Calculated properties

Crystal  System  Method  Remark  Core-level Zn 2p3/2 binding energy (from the vacuum level of the adsorbate-free surface, calibrated to one measured line) [eV]
amorphous InGaZnO4 with 6.9 OH per nm²  surface Zn atom (bonded to H and 3 O; 3.4 Å below the adsorbate-free surface's top heavy atom) beside intact adsorbed SiHCl3, coverage 0.86 per nm²  HSE06 ΔSCF on r2SCAN+rVV10 geometries  its lab check passed, but had no case like this; one small patch, and a learned potential made the glass; the surface is metastable, as it has a lower form; its calibration, in a metal, may not carry over; at best metastable, as a reacted form is lower; a bond of the surface opens  1026.21